Formula & Space group & System & measured & Functional & Remark & Computed band gap [eV] \\
\hline
tetragonal PbCaRu$_{2}$O$_{6}$ & I$\bar{4}$2m & - & - & hybrid DFT (HSE06) & - & 0.00 \\
hexagonal TiCoSi & P$\bar{6}$2m & +1% biaxial strain in the (0001) plane & - & DFT (r2SCAN) & - & 0.00 \\
sigma-Ni$_{2}$P$_{2}$O$_{7}$ & P2$_{1}$/c & +2% biaxial strain in the (001) plane, other dimensions held & - & HSEsol & not the ground state & 4.79 \\
TaMo3S5Te3 & Pm & +2.4% uniaxial strain along [100] & - & DFT-LDA & - & 0.00 \\
BiTeI & - & nanosheet, -0.75% biaxial strain in its plane & - & PBEsol+D3 & - & 1.58 \\
tetragonal GeF$_{2}$ & P4$_{1}$2$_{1}$2 & - & - & HSE06@PBE & - & 5.03 \\
orthorhombic Sb$_{2}$Se$_{3}$ & Pnma & -2.25% biaxial strain in the (100) plane & unstrained Sb2Se3 (orthorhombic, Pnma): band gap = 1.2 eV & PBEsol+D3(BJ) & doubtful: the k-points may have missed a band edge, or a crossing of bands & 0.76 \\
trigonal Ga$_{3}$P$_{2}$As & P3m1 & +3% shear strain between [11-20] and [0001] & - & HSE06@PBE & - & 1.88 \\
TiVSi4 & F222 & -3.6% biaxial strain in the (100) plane & - & DFT (PBE) & - & 0.00 \\
tetragonal HfVN$_{2}$ & P4/mmm & - & - & hybrid DFT (HSE06) & - & 0.00 \\
monoclinic ordered In$_{2.5}$Al$_{0.5}$N$_{2}$P & Cm & - & - & PW91 & - & 0.00 \\
2H-WSe$_{2}$ & - & -1.6% biaxial strain in the (0001) plane & unstrained WSe2 (layer-type, P63/mmc): band gap = 1.2 eV & DFT-LDA & - & 0.88 \\
tetragonal ordered PbZr$_{0.5}$Ti$_{0.5}$O$_{3}$ & P4mm & -0.8% biaxial strain in the (001) plane & - & AM05 & - & 1.64 \\
O3-NaCoO$_{2}$ & - & at 5 GPa & - & GW (G₀W₀@PBE) & - & 1.86 \\
orthorhombic ordered Sn$_{0.5}$Ge$_{0.5}$N & Ima2 & -1% biaxial strain in the (001) plane & - & DFT (PBE) & - & 0.76 \\
HfGeO4 & Cmmm & - & - & PW91 & - & 1.63 \\